Simulation summary

Sr2Au3Zn2 (space group Cmcm) | r2SCAN meta-GGA | nearest-neighbour Au–Zn distance: 2.65 Å | nearest-neighbour Sr–Au distance: 3.17 Å
tetragonal Sr2Pd3BiSb4 (space group P-4m2) | r2SCAN+rVV10 | DOS(E_F) (with SOC): 0.38 per eV per atom
Ba2Ga5Sn3 (space group P-4m2) | r2SCAN meta-GGA | 5d-projected local density of states at the Fermi level per eV per barium atom: 0.24 | 4s-projected local density of states at the Fermi level per eV per gallium atom: 0.071 | 4p-projected local density of states at the Fermi level per eV per gallium atom: 0.23 | 5s-projected local density of states at the Fermi level per eV per tin atom: 0.063 | 5p-projected local density of states at the Fermi level per eV per tin atom: 0.22
LiGd4AuO8 (space group Cmmm) | r2SCAN shifted to the HSE06 gap | static refractive index n(0): 2.10 | ε_∞: 4.40 | RI at 589 nm: 2.14 | long-wavelength birefringence: 0.165 | Δn(589 nm): 0.184 | V-number: 34